Task: estimate the PBEsol ΔSCF on r²SCAN+rVV10 geometries result for a C atom (in C11H19O2; bonded to O and 2 C; one of 2 alike) of reacted 2,2,6,6-tetramethyl-3,5-heptanedione (enol) (split into C11H19O2 (on Hf) and H (on O)) on hydroxylated monoclinic HfO2(-111) surface (2.3 terminal OH/nm², 2.3 bridging OH/nm²) (coverage 0.57 per nm²) (remark: its lab check passed, but had no case like this; other products may be lower).
Answer: core-level C 1s binding energy (from the vacuum level of the adsorbate-free surface, calibrated to one measured line) 291.86 eV